Computed values

crystal & case & functional & remark & atomic layer deposition window, upper temperature (scanned 50–400 °C) [°C] \\
\hline
Rh thermal ALD on Rh(111) with Rh(Me-amd)(CO)$_{2}$ precursor and CH$_{3}$OH co-reactant & doses: 10 Pa for 2 s then 100 Pa for 10 s, with 5 s purges, Me-amd: N,N'-dimethylacetamidinate & a mean-field microkinetic model on RPBE//rev-vdW-DF2 (worse than guessing on published processes) & this model missed its lab check; the model has no sink for the precursor's carbon, so any that stays limits growth; no sign that the precursor is stable; near this end, growth that counts as self-limited may still rise with the dose & 225 \\
two-step (AB) thermal ALD of Ru on single-crystal Ru(0001), A = RuF5, B = N2H4 & doses: 10 Pa for 2 s then 100 Pa for 10 s, with 5 s purges & a mean-field microkinetic model on r2SCAN+rVV10//rev-vdW-DF2 (worse than guessing on published processes) & this model missed its lab check; the window has gaps & 400 \\
Ir thermal ALD on Ir(111) with Ir(Me-amd)(CO)$_{2}$ precursor and N$_{2}$O co-reactant & doses: 10 Pa for 2 s then 100 Pa for 10 s, with 5 s purges, Me-amd: N,N'-dimethylacetamidinate & a mean-field microkinetic model on r2SCAN+rVV10//rev-vdW-DF2 (worse than guessing on published processes) & this model missed its lab check; the model has no sink for the precursor's carbon, so any that stays limits growth; no sign that the precursor is stable & 350 \\